Computed values

Q: What does hybrid DFT (HSE06) give for Ba4Tl3InBiAs3 (Cm) (remark: doubtful: it includes the strain energy of another functional's geometry)?
A: The excess enthalpy over a mechanical mixture of Cm Ba4Tl3InAs4 and Cm Ba4Tl3InBi4 is 10.80 meV per atom.